| formula | space group | functional | remark | energy of mixing from BaGa4O7 and BaAl4O7 in the P63/m structure [meV/atom] |
|---|---|---|---|---|
| BaAl2Ga2O7 | No. 176 | TPSS | doubtful: it includes the strain energy of another functional's geometry | 20.36 |